Simulation summary

r²SCAN gives substitutional Ir on the Nb site in A15 AuNb3 (1 in 24) a density of states within about 0.4 eV of the Fermi level of 1.052 states/eV per atom.
GGA-PBEsol gives substitutional Pt on the Ag site in orthorhombic Ag2Ge4La3Rh2 [Immm, no. 71] (1 in 6) (remark: doubtful: it relaxed to a cell whose proportions differ from the given one's by over 8%) a density of states within about 0.4 eV of the Fermi level of 0.600 states/eV per atom.